{"compound": "Al4BeNa8Si7O24Cl2", "space_group": "P-4", "system": "temperature: 300", "method": "HSE06", "lattice thermal conductivity along the most conductive direction at 300 K from the Boltzmann transport equation with HSE06 [W/m·K]": 4.11, "isotropic average of κl at 300 K in the absence of isotopic disorder (HSE06 Boltzmann transport calculation) [W/m·K]": 4.04, "Γ_4ph/Γ_total of heat-carrying modes (300 K, BTE, HSE06) [%]": 13.7, "phonon mean free path at 50% cumulative lattice thermal conductivity at 300 K (BTE, HSE06) [nm]": 81.8, "aa component of the lattice thermal conductivity tensor at 300 K (phonon Boltzmann equation, DFT-HSE06) [W/m·K]": 4.11, "lattice thermal conductivity along the b axis at 300 K from the Boltzmann transport equation with HSE06 [W/m·K]": 4.11}
{"compound": "LiPdAl2", "space_group": "Fm-3m", "method": "r2SCAN", "volumetric mass density [g/cm^3]": 4.99, "formation energy ΔEcp relative to the most competing phases [meV per atom]": -24, "cohesive energy of the solid [eV per atom]": 3.87, "total DOS at the Fermi energy [per eV per atom]": 0.22}
{"compound": "Sc4AsS3", "space_group": "I4/mmm", "method": "linear response in r²SCAN", "r2SCAN electron-phonon coupling strength": 0.51}
{"compound": "In3PdBa2", "space_group": "Cm", "method": "r2SCAN", "volumetric mass density [g/cm^3]": 6.47, "formation energy ΔEcp relative to the most competing phases [meV per atom]": 37, "cohesive energy of the solid [eV per atom]": 3.20, "total DOS at the Fermi energy [per eV per atom]": 0.28}
{"compound": "InGaTeO6", "space_group": "P321", "method": "r²SCAN, of the electrons alone, at long wavelengths", "optical anisotropy Δn": 0.058, "index of refraction (n)": 1.998}
{"compound": "InNiDy", "space_group": "P-62m", "method": "r2SCAN", "formation energy [eV per atom]": -0.56}
{"compound": "Zn3LuAs3", "space_group": "P63/mmc", "system": "gap: HSE06, wavelength: 589, thickness: 500", "method": "an independent-particle absorption spectrum (r²SCAN, shifted to HSE06's gap)", "calculated optical absorption edge minus bandgap [eV]": 1.03, "refractive index n (λ = 589 nm)": 4.51, "birefringence at 589 nm": 0.102}
{"compound": "(101)-oriented Hg2Tl5Te5 surface", "space_group": "C2/m", "method": "r²SCAN+rVV10", "surface energy per unit area [J/m2]": 0.29}
{"compound": "Al2Ca3Ge2", "space_group": "Immm", "method": "r²SCAN with the coupling to phonons", "Sommerfeld constant from r2SCAN with any spin-orbit coupling correction included [mJ/(mol K²)]": 5.05}
{"compound": "Li3AlH6", "space_group": "R-3", "method": "HSE06", "calculated Eg [eV]": 4.68}
{"compound": "AgGaSnSe4", "space_group": "I-4", "method": "r²SCAN+rVV10", "bulk modulus B0 [GPa]": 35}
{"compound": "(01-12)-oriented TiHfN surface", "space_group": "P3m1", "method": "r2SCAN", "surface energy per unit area [J/m2]": 2.04}